Relaxed structures from a DFT study of N on O's site near the interface of amorphous HfO2 on amorphous InGaZn4O7

They can include metastable forms and reference structures, such as a clean host or a free molecule. Learned potentials proposed many of the starting structures, and made any amorphous part.

A periodic cell (Ga11Hf40In11NO156Zn44, charge +3, net moment 2 μB), relaxed in r2SCAN:
263
Lattice="11 0 0 0 11 0 0 0 26.5684" pbc="T T T"
O 4.316 8.584 0.523
O 2.937 6.512 0.571
O 0.137 7.226 0.611
In 1.473 2.521 0.841
Zn 1.895 8.232 0.882
O 9.707 9.496 0.863
O 6.749 9.026 0.966
Zn 0.08 10.879 0.993
Zn 7.327 7.144 1.167
O 6.105 5.613 1.338
O 1.364 4.501 1.431
O 1.758 9.995 1.449
O 5.148 0.048 1.475
Zn 5.884 1.858 1.467
In 8.029 10.563 1.584
N 4.41 8.184 1.727
Zn 4.301 5.96 1.894
O 10.824 1.631 1.981
Zn 3.281 10.998 2.081
Zn 10.133 7.966 2.236
O 7.771 1.499 2.281
O 2.615 1.807 2.475
O 5.319 3.35 2.539
O 8.862 4.17 2.688
Zn 6.882 4.447 2.725
Zn 5.614 9.422 2.669
Ga 9.279 2.413 2.77
O 8.412 7.292 2.801
Zn 1.437 5.236 3.164
O 3.431 5.617 3.589
O 7.152 10.074 3.633
Zn 0.975 1.85 3.696
In 3.702 3.219 3.723
O 0.101 6.539 3.653
O 10.318 9.2 3.93
O 4.146 10.382 3.893
In 9.015 5.751 4.149
Zn 5.848 0.348 4.434
O 1.727 3.589 4.365
O 9.997 1.885 4.488
O 2.281 8.28 4.546
O 7.064 4.901 4.64
Zn 8.271 8.815 4.625
Zn 10.204 10.961 4.745
Ga 0.456 7.973 4.772
O 1.39 0.296 5.047
O 5.001 2.072 5.018
Ga 3.448 6.832 5.026
Ga 2.839 9.983 5.114
Zn 6.362 3.373 5.503
O 5.071 7.421 5.597
O 8.273 7.221 5.692
Zn 1 4.651 5.891
O 10.034 4.961 5.859
Zn 9.569 3.059 6.108
Zn 6.523 6.165 6.123
O 8.927 10.354 6.09
O 2.386 5.995 6.358
O 6.048 10.859 6.366
Ga 1.233 1.34 6.618
O 0.139 7.9 6.574
O 7.783 2.406 6.694
Zn 4.701 1.29 6.792
Zn 5.372 8.99 6.753
O 3.391 9.574 6.839
Ga 7.731 0.491 6.939
O 0.49 2.988 6.887
O 5.348 4.522 6.876
In 9.459 6.583 7.347
O 2.878 1.164 7.411
Zn 10.274 9.556 7.408
Zn 3.733 5.197 7.646
O 0.083 0.338 7.651
Zn 1.82 7.512 7.775
O 7.639 5.519 7.963
O 6.342 8.312 8.321
In 6.602 3.655 8.428
Ga 2.694 10.455 8.441
O 5.26 2.023 8.501
O 7.722 0.266 8.74
Zn 0.649 3.883 8.705
O 10.798 5.635 8.695
O 9.42 8.384 8.743
O 1.413 9.139 8.787
O 2.605 4.13 8.934
O 3.437 6.891 8.866
Zn 3.321 2.336 9.222
Ga 0.243 0.934 9.409
Zn 4.64 8.341 9.451
Zn 5.751 0.551 9.644
In 6.76 6.455 9.618
O 4.206 10.24 9.577
O 2.042 0.762 9.809
O 10.679 2.608 9.783
In 7.725 9.344 9.793
O 5.338 4.903 9.993
Zn 8.285 1.366 10.415
O 7.385 3.139 10.4
Ga 10.336 5.936 10.445
In 10.97 8.977 10.366
O 10.104 10.9 10.36
In 3.288 5.511 10.507
O 8.48 6.136 10.845
O 6.071 8.007 10.841
O 4.098 2.085 11.028
O 0.612 7.121 11.024
O 6.928 10.986 11.087
Zn 5.591 3.356 11.357
O 8.969 8.878 11.493
In 3.328 10.983 11.518
Zn 8.454 4.287 11.624
O 10.455 4.566 11.694
Zn 10.794 2.637 11.751
O 1.58 9.795 11.908
O 2.296 4.586 12.107
O 3.731 6.907 12.09
Zn 2.089 7.965 12.186
Zn 9.413 10.654 12.239
O 9.1 1.623 12.271
Zn 2.769 2.658 12.407
Zn 8.325 7.395 12.538
Ga 5.186 7.963 12.572
O 4.719 9.75 12.568
Zn 6.384 10.791 12.935
O 1.027 1.828 12.963
O 5.151 4.02 13.149
Zn 0.571 5.451 13.08
O 3.714 0.951 13.441
O 6.569 7.035 13.397
O 8.197 4.125 13.544
Zn 3.501 5.114 13.628
Zn 1.048 10.881 13.689
O 6.553 1.625 13.762
Ga 8.281 2.293 13.839
O 1.391 7.128 13.774
O 9.569 6.674 13.867
O 10.215 9.989 13.866
Zn 6.496 5.097 13.952
Zn 10.755 8.141 14.319
O 7.164 9.595 14.276
O 2.963 3.209 14.412
O 10.936 4.278 14.634
Zn 4.085 10.27 14.586
Hf 4.819 2.235 14.665
O 4.527 8.213 14.705
O 2.191 9.739 14.873
Hf 1.138 2.697 14.973
O 9.32 1.539 15.159
Hf 9.291 5.279 15.335
O 3.116 5.771 15.426
Hf 2.584 7.729 15.41
Hf 8.745 10.342 15.352
Hf 6.51 7.851 15.512
O 0.978 0.868 15.61
O 7.268 5.906 15.596
O 4.771 0.684 16
O 5.112 3.77 16.02
O 8.472 8.359 16.106
O 8.208 3.779 16.218
O 0.647 7.975 16.157
O 7.542 0.474 16.535
O 10.237 10.028 16.63
O 1.829 3.317 16.811
Hf 1.31 10.28 16.857
O 5.381 6.566 17.015
O 5.879 9.098 17.007
Hf 3.396 4.62 17.074
O 9.83 6.044 17.131
Hf 8.745 2.081 17.183
O 2.91 8.764 17.186
Hf 6.6 4.723 17.35
Hf 10.076 8.059 17.439
Hf 5.851 0.06 17.638
O 1.944 0.692 18.092
O 10.249 3.524 18.063
Hf 4.472 7.923 18.184
O 10.144 1.046 18.3
O 7.244 2.842 18.301
O 2.966 6.204 18.298
Hf 0.913 2.305 18.5
O 4.882 4.261 18.483
O 7.681 5.788 18.73
O 0.321 9.396 18.651
O 8.754 8.652 18.945
O 7.484 0.254 19.008
O 4.721 9.876 18.954
O 5.09 1.488 19.2
O 2.305 3.777 19.238
Hf 9.55 5.107 19.159
O 0.299 6.858 19.387
Hf 9.362 10.612 19.541
O 5.654 7.444 19.859
Hf 1.879 5.68 20.03
Hf 4.185 3.218 20.055
Hf 7.2 1.988 20.252
Hf 7.66 7.714 20.331
O 8.63 3.62 20.373
Hf 1.044 8.739 20.368
O 0.605 1.977 20.521
Hf 4.324 10.965 20.523
O 2.776 7.574 20.578
O 2.374 10.292 20.55
O 10.924 4.66 20.747
O 8.957 1.101 20.854
O 8.957 6.391 20.939
O 5.893 3.398 21.103
O 10.86 10.313 21.063
O 3.311 1.659 21.167
O 3.577 5.01 21.177
O 8.325 9.511 21.322
O 6.155 0.515 21.408
Hf 9.984 2.719 21.55
Hf 4.672 7.402 21.66
Hf 1.572 0.699 21.803
O 4.689 9.464 21.898
O 10.894 7.982 22.144
O 1.394 5.98 22.33
O 6.673 8.016 22.262
Hf 10.242 5.847 22.394
O 7.854 2.534 22.7
O 5.706 5.887 22.671
Hf 6.552 10.098 22.684
Hf 9.854 9.893 22.845
Hf 6.524 4.064 22.947
O 10.838 1.103 22.967
O 1.726 3.281 22.956
O 1.678 9.704 23.014
Hf 2.968 4.686 23.096
O 10.281 3.917 23.204
O 3.522 7.321 23.348
O 8.266 5.511 23.449
Hf 1.477 7.721 23.51
O 4.621 3.45 23.618
O 8.257 10.896 23.563
O 2.38 1.015 23.766
O 8.728 8.346 23.917
Hf 7.094 7.045 24.123
O 5.732 0.498 24.246
Hf 0.528 2.472 24.456
Hf 7.776 1.546 24.629
O 10.963 6.709 24.593
O 10.832 9.599 24.728
Hf 4.035 1.903 24.846
O 2.516 5.708 24.832
O 5.67 8.66 24.769
Zn 9.119 4.16 24.881
O 7.175 3.59 24.975
Hf 1.839 10.472 24.96
O 9.546 2.091 25.114
O 5.564 6.014 25.276
Hf 4 7.186 25.353
O 2.241 8.462 25.363
O 2.405 2.935 25.585
O 10.968 4.087 25.739
Hf 9.803 8.103 25.671
O 3.668 10.992 25.778
O 0.811 0.909 26.011
O 8.177 6.958 25.978
Hf 5.606 10.28 26.072
O 7.315 0.373 26.292
Zn 5.919 4.366 26.304
Hf 1.102 5.601 26.311
O 5.129 2.561 26.366

A periodic cell (Ga11Hf40In11NO156Zn44, charge +1), relaxed in r2SCAN:
263
Lattice="11 0 0 0 11 0 0 0 26.5684" pbc="T T T"
O 4.448 8.493 0.267
O 3.026 6.26 0.433
O 0.25 7.303 0.647
In 1.512 2.568 0.819
O 6.802 9.019 0.882
O 9.681 9.517 0.925
Zn 10.963 10.967 0.928
Zn 2.137 8.277 1.038
O 1.74 10.159 0.992
Zn 7.321 7.159 1.139
Zn 5.911 1.841 1.419
O 1.239 4.516 1.433
O 6.105 5.644 1.36
O 5.188 0.046 1.49
In 7.957 10.548 1.626
N 4.041 8.312 1.724
O 10.836 1.66 1.998
Zn 4.355 6.339 1.952
Zn 3.283 10.931 1.98
Zn 10.161 7.977 2.22
O 7.793 1.461 2.369
O 2.635 1.803 2.427
O 5.439 3.26 2.613
Zn 5.484 9.254 2.553
O 8.868 4.17 2.689
Zn 6.888 4.484 2.711
Ga 9.289 2.414 2.785
O 8.435 7.295 2.805
Zn 1.482 5.241 3.142
O 3.452 5.614 3.582
O 6.993 9.95 3.6
Zn 1.006 1.837 3.673
In 3.729 3.22 3.653
O 0.113 6.511 3.686
O 10.313 9.192 3.931
O 3.982 10.509 3.908
In 9.038 5.735 4.14
Zn 5.737 0.286 4.363
O 1.754 3.572 4.356
O 9.996 1.895 4.51
Zn 8.203 8.733 4.503
O 2.256 8.273 4.555
O 7.084 4.9 4.654
Zn 10.166 10.961 4.728
Ga 0.432 7.961 4.785
O 4.973 2.068 5.022
Ga 3.436 6.822 5.009
O 1.309 0.284 5.061
Ga 2.779 9.99 5.136
Zn 6.331 3.364 5.444
O 5.05 7.399 5.631
O 8.279 7.215 5.69
Zn 1.004 4.628 5.862
O 10.036 4.951 5.873
Zn 9.546 3.054 6.103
Zn 6.524 6.155 6.115
O 8.884 10.37 6.072
O 2.371 5.998 6.359
O 5.992 10.846 6.351
Ga 1.192 1.323 6.622
O 0.129 7.919 6.593
O 7.753 2.406 6.705
Zn 5.348 8.985 6.743
Zn 4.667 1.303 6.769
Ga 7.674 0.484 6.916
O 0.479 2.978 6.898
O 5.339 4.514 6.875
O 3.314 9.5 6.863
In 9.46 6.571 7.342
O 2.849 1.126 7.405
Zn 10.192 9.561 7.375
Zn 3.722 5.197 7.63
O 0.075 0.304 7.679
Zn 1.883 7.587 7.713
O 7.633 5.514 7.969
O 6.326 8.312 8.326
In 6.6 3.634 8.397
O 5.231 2.016 8.495
Ga 2.676 10.45 8.456
O 7.69 0.251 8.727
Zn 0.635 3.872 8.704
O 10.745 5.598 8.717
O 9.4 8.384 8.746
O 1.434 9.118 8.848
O 2.595 4.124 8.933
O 3.446 6.884 8.864
Zn 3.311 2.33 9.225
Ga 0.235 0.919 9.426
Zn 4.632 8.337 9.458
Zn 5.745 0.544 9.627
In 6.746 6.441 9.617
O 4.199 10.238 9.584
O 2.037 0.766 9.825
O 10.669 2.593 9.793
In 7.7 9.334 9.797
O 5.33 4.889 10.002
Zn 8.28 1.346 10.418
O 7.376 3.118 10.387
In 10.943 8.956 10.353
O 10.088 10.891 10.375
In 3.284 5.507 10.501
Ga 10.31 5.914 10.461
O 6.064 7.992 10.848
O 8.456 6.116 10.864
O 4.089 2.079 11.037
O 0.57 7.11 11.055
O 6.914 10.982 11.088
Zn 5.584 3.349 11.352
O 8.949 8.867 11.496
In 3.329 10.971 11.531
Zn 8.434 4.259 11.627
O 10.437 4.545 11.708
Zn 10.778 2.619 11.761
O 1.578 9.79 11.917
O 2.289 4.583 12.102
O 3.722 6.909 12.084
Zn 2.073 7.957 12.191
O 9.085 1.603 12.288
Zn 9.408 10.633 12.258
Zn 2.755 2.649 12.402
Zn 8.324 7.382 12.55
Ga 5.182 7.949 12.588
O 4.729 9.739 12.573
Zn 6.392 10.78 12.947
O 1.022 1.809 12.958
O 5.148 4.01 13.148
Zn 0.558 5.446 13.084
O 6.571 7.023 13.408
O 3.716 0.928 13.454
O 8.186 4.103 13.546
Zn 3.488 5.091 13.636
Zn 1.051 10.855 13.697
O 6.551 1.613 13.781
O 1.401 7.11 13.784
Ga 8.282 2.274 13.87
O 9.577 6.655 13.87
O 10.218 9.961 13.875
Zn 6.489 5.082 13.962
O 7.185 9.586 14.283
O 2.953 3.189 14.393
Zn 10.763 8.117 14.352
O 10.931 4.256 14.629
Zn 4.091 10.256 14.602
Hf 4.813 2.222 14.677
O 4.541 8.201 14.707
O 2.199 9.709 14.871
Hf 1.132 2.675 14.977
O 9.336 1.519 15.178
Hf 9.288 5.256 15.341
O 3.119 5.746 15.435
Hf 2.601 7.705 15.426
Hf 8.763 10.314 15.383
Hf 6.525 7.84 15.537
O 1 0.839 15.6
O 7.272 5.886 15.598
O 4.778 0.677 16.016
O 5.098 3.756 16.024
O 8.487 8.336 16.124
O 8.206 3.746 16.212
O 0.672 7.931 16.173
O 7.555 0.452 16.551
O 10.278 9.984 16.629
O 1.832 3.294 16.797
Hf 1.339 10.264 16.87
O 5.397 6.576 17.014
O 5.891 9.101 17.021
Hf 3.387 4.609 17.108
O 9.837 6.023 17.116
Hf 8.745 2.063 17.22
O 2.934 8.772 17.181
Hf 6.607 4.705 17.362
Hf 10.125 8.028 17.485
Hf 5.86 0.067 17.672
O 1.967 0.683 18.092
O 10.257 3.503 18.055
Hf 4.491 7.926 18.2
O 10.163 1.019 18.298
O 7.249 2.846 18.321
O 2.979 6.22 18.295
Hf 0.918 2.286 18.511
O 4.891 4.264 18.485
O 7.693 5.772 18.707
O 0.374 9.386 18.664
O 8.779 8.674 18.94
O 7.498 0.276 19.028
O 4.72 9.888 18.971
O 5.099 1.488 19.211
O 2.32 3.793 19.195
Hf 9.562 5.1 19.157
O 0.279 6.839 19.315
Hf 9.371 10.615 19.592
O 5.679 7.454 19.847
Hf 1.858 5.683 20.037
Hf 4.193 3.217 20.067
Hf 7.212 1.995 20.317
Hf 7.685 7.739 20.342
O 8.656 3.63 20.373
Hf 1.078 8.781 20.402
O 0.637 1.97 20.512
O 2.78 7.569 20.583
Hf 4.362 10.975 20.567
O 10.947 4.665 20.723
O 2.405 10.305 20.654
O 8.984 1.131 20.863
O 8.98 6.399 20.916
O 5.895 3.426 21.097
O 10.883 10.339 21.082
O 3.346 1.673 21.198
O 3.55 4.966 21.181
O 8.366 9.529 21.325
O 6.173 0.525 21.447
Hf 10.033 2.745 21.549
Hf 4.703 7.4 21.673
Hf 1.596 0.742 21.897
O 4.746 9.456 21.891
O 10.946 7.978 22.114
O 6.737 7.997 22.222
O 1.402 5.954 22.286
Hf 10.236 5.888 22.408
O 5.72 5.896 22.634
O 7.828 2.556 22.679
Hf 6.599 10.062 22.741
O 1.666 3.16 22.849
Hf 9.938 9.917 22.913
O 10.816 1.137 22.969
Hf 6.508 4.087 22.97
Hf 2.892 4.585 23.073
O 1.537 9.735 23.116
O 10.28 3.957 23.185
O 8.289 5.531 23.434
O 3.583 7.425 23.351
Hf 1.549 7.702 23.502
O 4.595 3.459 23.596
O 8.292 10.913 23.577
O 2.382 0.98 23.848
O 8.842 8.339 23.894
Hf 7.154 7.093 24.137
O 5.741 0.593 24.251
Hf 0.492 2.505 24.478
Hf 7.749 1.555 24.634
O 10.988 6.762 24.582
O 5.968 8.851 24.573
O 2.438 5.745 24.687
Hf 4.06 1.896 24.862
Zn 9.101 4.199 24.882
O 10.754 9.758 24.875
O 7.144 3.613 24.976
O 9.517 2.151 25.116
Hf 1.83 10.465 25.145
O 5.653 6.09 25.242
Hf 3.967 7.117 25.394
O 2.195 8.411 25.364
O 2.396 3.03 25.514
O 10.959 4.159 25.695
Hf 9.866 8.143 25.706
O 3.711 0.031 25.802
O 0.773 1.045 26.008
O 8.249 6.976 25.978
Hf 5.622 10.228 26.086
O 7.294 0.448 26.332
Zn 5.889 4.432 26.328
Hf 1.128 5.651 26.302
O 5.07 2.651 26.398

A periodic cell (Ga11Hf40In11NO156Zn44, charge +1, net moment 2 μB), relaxed in r2SCAN:
263
Lattice="11 0 0 0 11 0 0 0 26.5684" pbc="T T T"
O 4.372 8.648 0.246
O 0.06 7.188 0.567
O 2.978 6.553 0.676
In 1.489 2.51 0.849
O 6.823 8.976 0.827
O 9.715 9.505 0.842
Zn 2.463 8.435 0.942
Zn 0.097 10.853 1.008
Zn 7.36 7.096 1.106
Zn 5.913 1.796 1.428
O 1.355 4.489 1.445
O 6.114 5.599 1.358
O 5.167 10.973 1.523
O 1.766 10.024 1.553
In 8.001 10.531 1.562
O 10.845 1.613 2
Zn 4.343 6.011 1.98
Zn 3.32 0.006 2.167
Zn 10.181 7.939 2.183
O 7.796 1.457 2.295
Zn 5.574 9.13 2.358
O 2.623 1.82 2.477
O 5.377 3.259 2.552
O 8.875 4.141 2.669
Zn 6.895 4.391 2.714
Ga 9.288 2.38 2.773
O 8.438 7.255 2.765
Zn 1.435 5.152 3.208
N 4.566 7.776 3.23
O 7.08 9.953 3.525
O 3.425 5.402 3.603
Zn 0.977 1.807 3.707
In 3.728 3.177 3.729
O 0.102 6.484 3.657
O 10.274 9.157 3.903
O 3.993 10.5 3.998
In 9.037 5.709 4.127
Zn 5.791 0.175 4.358
O 1.71 3.506 4.42
Zn 8.214 8.69 4.446
O 9.962 1.864 4.5
O 7.087 4.864 4.641
O 2.212 8.285 4.564
Zn 10.144 10.924 4.719
Ga 3.545 6.883 4.827
Ga 0.41 7.937 4.763
O 5.033 2.015 5
O 1.278 0.264 5.081
Ga 2.736 9.975 5.165
Zn 6.366 3.324 5.467
O 8.29 7.192 5.661
Zn 1.036 4.649 5.906
O 10.048 4.942 5.865
O 5.032 7.296 5.856
Zn 9.563 3.046 6.105
Zn 6.558 6.103 6.141
O 8.9 10.359 6.095
O 2.412 6.04 6.265
O 6.015 10.809 6.361
Ga 1.192 1.325 6.632
O 0.124 7.913 6.577
O 7.772 2.391 6.718
Zn 4.688 1.28 6.753
Zn 5.369 8.965 6.774
Ga 7.694 0.472 6.928
O 0.472 2.975 6.918
O 5.342 4.442 6.874
O 3.289 9.456 6.885
In 9.474 6.568 7.33
O 2.863 1.106 7.382
Zn 10.216 9.55 7.376
Zn 3.739 5.262 7.542
Zn 1.986 7.66 7.59
O 0.089 0.299 7.696
O 7.621 5.519 7.956
In 6.588 3.627 8.414
O 6.36 8.332 8.366
O 5.236 1.989 8.492
Ga 2.672 10.453 8.465
O 7.705 0.256 8.741
Zn 0.645 3.871 8.716
O 10.701 5.563 8.726
O 9.414 8.375 8.749
O 3.476 6.893 8.847
O 1.447 9.104 8.841
O 2.608 4.138 8.889
Zn 3.328 2.348 9.203
Ga 0.239 0.921 9.436
Zn 4.64 8.344 9.47
Zn 5.754 0.528 9.626
In 6.742 6.448 9.612
O 4.199 10.239 9.59
O 2.046 0.78 9.82
O 10.673 2.593 9.808
In 7.722 9.336 9.804
O 5.337 4.889 10.008
In 10.954 8.943 10.333
Zn 8.279 1.352 10.421
O 7.373 3.119 10.398
O 10.101 10.879 10.382
In 3.281 5.509 10.463
Ga 10.295 5.912 10.462
O 8.441 6.118 10.871
O 6.055 7.984 10.868
O 4.082 2.097 11.034
O 0.56 7.101 11.067
O 6.919 10.98 11.095
Zn 5.578 3.357 11.359
O 8.952 8.861 11.503
In 3.327 10.988 11.525
Zn 8.421 4.267 11.638
O 10.421 4.551 11.722
Zn 10.774 2.628 11.769
O 1.583 9.797 11.919
O 2.283 4.592 12.081
O 3.713 6.892 12.097
Zn 2.072 7.96 12.182
Zn 9.41 10.632 12.247
O 9.084 1.607 12.289
Zn 2.751 2.668 12.397
Zn 8.302 7.381 12.549
Ga 5.168 7.951 12.586
O 4.712 9.744 12.578
Zn 6.378 10.785 12.943
O 1.022 1.827 12.97
Zn 0.557 5.459 13.073
O 5.144 4.019 13.156
O 6.551 7.028 13.424
O 3.713 0.948 13.452
O 8.18 4.113 13.562
Zn 3.486 5.13 13.606
Zn 1.046 10.874 13.691
O 6.543 1.62 13.777
O 1.389 7.127 13.782
Ga 8.273 2.281 13.861
O 9.557 6.668 13.879
O 10.21 9.982 13.877
Zn 6.481 5.088 13.983
Zn 10.746 8.133 14.331
O 7.163 9.594 14.283
O 2.955 3.217 14.397
O 10.933 4.279 14.639
Zn 4.078 10.271 14.597
Hf 4.808 2.243 14.671
O 4.519 8.217 14.717
O 2.184 9.735 14.881
Hf 1.137 2.701 14.981
O 9.318 1.535 15.18
Hf 9.285 5.27 15.349
O 3.115 5.769 15.425
Hf 2.579 7.726 15.423
Hf 8.743 10.338 15.367
Hf 6.507 7.851 15.53
O 0.982 0.868 15.605
O 7.267 5.902 15.616
O 4.763 0.696 16.015
O 5.112 3.776 16.028
O 8.47 8.355 16.114
O 8.204 3.769 16.233
O 0.644 7.959 16.163
O 7.533 0.474 16.54
O 10.244 10.018 16.628
O 1.835 3.323 16.812
Hf 1.31 10.288 16.867
O 5.376 6.574 17.02
O 5.873 9.108 17.012
Hf 3.395 4.637 17.096
O 9.822 6.039 17.134
Hf 8.733 2.074 17.219
O 2.902 8.78 17.193
Hf 6.602 4.721 17.374
Hf 10.089 8.051 17.461
Hf 5.845 0.074 17.657
O 1.944 0.706 18.088
O 10.251 3.527 18.072
Hf 4.465 7.929 18.197
O 10.153 1.045 18.303
O 7.244 2.863 18.331
O 2.966 6.222 18.302
Hf 0.911 2.317 18.513
O 4.883 4.268 18.494
O 7.683 5.808 18.744
O 0.32 9.404 18.656
O 8.745 8.671 18.926
O 7.494 0.286 19.008
O 4.728 9.886 18.967
O 5.093 1.499 19.214
O 2.31 3.8 19.237
Hf 9.559 5.114 19.184
O 0.296 6.862 19.351
Hf 9.362 10.611 19.56
O 5.641 7.429 19.842
Hf 4.184 3.237 20.084
Hf 1.862 5.686 20.067
Hf 7.199 1.985 20.306
Hf 7.659 7.703 20.311
O 8.64 3.636 20.386
Hf 1.06 8.763 20.376
O 0.617 2.005 20.524
O 2.384 10.312 20.546
Hf 4.342 10.977 20.546
O 2.774 7.584 20.578
O 10.943 4.682 20.752
O 8.972 1.114 20.861
O 8.982 6.411 20.937
O 5.895 3.418 21.111
O 10.873 10.342 21.064
O 3.316 1.674 21.176
O 3.586 5.031 21.189
O 8.344 9.514 21.301
O 6.156 0.512 21.436
Hf 9.997 2.736 21.57
Hf 4.679 7.387 21.667
Hf 1.572 0.712 21.815
O 4.693 9.45 21.886
O 10.934 8.002 22.103
O 6.697 7.99 22.188
O 1.415 5.989 22.328
Hf 10.243 5.886 22.439
O 7.847 2.532 22.688
O 5.705 5.889 22.686
Hf 6.538 10.053 22.738
Hf 9.841 9.885 22.837
O 10.841 1.156 22.959
O 1.75 3.335 22.991
Hf 6.542 4.073 22.967
O 1.687 9.73 22.999
Hf 2.994 4.736 23.147
O 10.292 3.941 23.207
O 8.268 5.495 23.417
O 3.548 7.34 23.364
Hf 1.512 7.741 23.501
O 4.63 3.483 23.633
O 8.247 10.889 23.579
O 2.364 1.041 23.757
O 8.784 8.306 23.842
Hf 7.117 7.062 24.103
O 5.697 0.552 24.234
Hf 0.535 2.514 24.473
O 10.969 6.722 24.519
O 5.886 8.802 24.546
Hf 7.757 1.534 24.657
O 10.805 9.641 24.704
Hf 4.046 1.907 24.849
Zn 9.124 4.174 24.906
O 2.533 5.734 24.895
O 7.172 3.601 24.981
Hf 1.819 10.491 24.952
O 9.534 2.117 25.113
O 5.619 6.1 25.297
O 2.168 8.47 25.346
Hf 4.016 7.242 25.435
O 2.395 2.935 25.593
O 10.974 4.14 25.737
Hf 9.844 8.103 25.66
O 3.628 0.041 25.774
O 8.225 6.933 25.923
O 0.795 0.914 26.019
Hf 5.538 10.208 26.057
O 7.252 0.418 26.318
Zn 5.895 4.396 26.299
O 5.109 2.596 26.377
Hf 1.115 5.648 26.378
